Simulation summary

## ferroelectric orthorhombic HfO2, defect pair of F incorporated on the O sublattice and F incorporated on the O sublattice, charge +1, spin 1/2, on the O site with 3 Hf at a mean 2.10 Å and the O site with 3 Hf at a mean 2.10 Å, about C1 symmetry, nucleus: Hf with 7 O at 2.04 to 2.27 Å, 5.8 Å from the atom with the most spin
hybrid DFT (HSE06) results
remark: this charge is never the stable one; the electron may be partly the host's own
net spin within the atom's Voronoi cell: 0.004 electrons
d contribution to the site's PAW-sphere spin magnetisation: 0.003 electrons